When MgLaAgP2 (P3m1) is calculated with DFT (LDA), the calculated smallest direct gap is 1.338 eV.

We ran PBEsol+DMFT on cubic F₆HgIn₂Mn (Fm3̄m) and found that its largest lasting moment of a d shell in the paramagnet is 2.985 μB and its largest instantaneous moment of a d shell is 3.097 μB.

When rhombohedral ordered Mg₀.₇₅Zn₀.₂₅Se (R3̄m) is calculated with PET-OMAD-S (machine-learned potential) (remark: without LO-TO splitting), the top optical phonon is 316 cm-1.

We ran BEEF-vdW on trigonal SSe₃Sn₃Te₂ (P3m1) and found that its energy of formation is -0.23 eV/atom.

We ran r²SCAN+SOC on rhombohedral Mo₂Ta₂V (R3̄m) and found that its energy of formation is -0.09 eV/atom.

When LiVTe2 (P63/mmc) (+2% biaxial strain in the (0001) plane) is calculated with BEEF-vdW (remark: doubtful: the result may have an error that comes from the set-up or the analysis), the lowest optical phonon at the zone centre (negative if imaginary) is -75.43 cm⁻¹.

We ran DFT-HSE06 on trigonal O₆SSrZr (P312) (+2.4% [112̄0]/[0001] shear strain) and found that its calculated band gap is 3.95 eV.

We ran DD-RSH-CAM+SOC on cubic H₆NaRuSc (F4̄3m) and found that its calculated smallest direct gap is 4.723 eV.

When monoclinic HfO2 (P21/c) (-3.6% uniaxial strain along [100], other dimensions held) is calculated with DFT-PBEsol, the energy relative to the unstrained cell is 15.59 meV/atom and the uniaxial stress, positive in tension is -11.61 GPa.

When trigonal C₃CrSiTi (P3m1) is calculated with HISS, the volume is 11.5 Å³/atom.

When monoclinic Cl₄CsIn₂Tl (P2/m) is calculated with DFT-r2SCAN (remark: without LO-TO splitting), the top optical phonon is 154 cm-1.

When NiAu2Si (I4/mmm) is calculated with DFT-PBEsol, the density of states within about 0.2 eV of the Fermi level is 0.554 states/eV per atom and the mean Fermi velocity is 5.406 10⁵ m/s.

When Lu3GaN (Pm-3m) is calculated with DFT-PBEsol, the volume is 18.8 Å³/atom.

When trigonal S₇SeSnW₃ (P3m1) is calculated with r²SCAN+D3(BJ) (remark: without LO-TO splitting), the top optical phonon is 421 cm-1.

As measured, unstrained As2Te3 (amorphous) has an optical gap of 0.82 eV (298 K, Tauc gap). We ran mBJ on β-As₂Te₃ (R3̄m) ([0001] axis strained by -4.5%, remaining dimensions unchanged) (remark: doubtful: the gap is so narrow that the bands may be crossed or inverted) and found that its calculated band gap is 0.11 eV.

We ran optB88-vdW on hexagonal Cu₂LaNi₃ (P6/mmm) and found that its density of states within about 0.2 eV of the Fermi level is 0.575 states/eV per atom.

When tetragonal AgMgSr (I4/mmm) is calculated with DFT-PBEsol, the bulk modulus is 33 GPa.

We ran rVV10 on La3N2 (R-3m) and found that its volume is 23.4 Å³/atom.

When rhombohedral GeSc₂Te (R3̄m) is calculated with PET-OMat-S (machine-learned potential), the volume is 23.5 Å³/atom.

When tetragonal AgCu₂Ru₃ (P4/mmm) is calculated with DFT-PBEsol, the density of states within about 0.2 eV of the Fermi level is 1.415 states/eV per atom, the shear modulus (Hill average) is 60.78 GPa, the Young's modulus (Hill average) is 167.3 GPa, the elastic constant C11 is 302.1 GPa, the elastic constant C12 is 243.5 GPa and the elastic constant C13 is 179.6 GPa.

We ran DFT-PBEsol on orthorhombic ordered HgSi₀.₂₅Ge₀.₇₅ (Pmm2) and found that its calculated band gap is 0.00 eV.

When rhombohedral F₆NaOs (R3̄) is calculated with r²SCAN+SOC, the largest spin moment on one atom is 2.214 μB and the largest orbital moment on one atom, in size is 0.096 μB.

Experimentally, unstrained CSi (phase not stated) has an electronic permittivity of 6.7 (approximate) and a refractive index of 2.63 (at 633 nm). When 8H-CSi ([11̄00] axis strained by +3%, remaining dimensions unchanged) is calculated with DFT-r2SCAN, the lowest optical phonon at the zone centre (negative if imaginary) is 113.3 cm⁻¹, the mean electronic relative permittivity is 6.682 and the long-wavelength refractive index (mean over directions) is 2.585.

We ran vdW-DF3-opt1 on SnGe7C2 (I-4m2) (+2% biaxial strain in the (100) plane) (remark: doubtful) and found that its density of states within about 0.2 eV of the Fermi level is 0.243 states/eV per atom.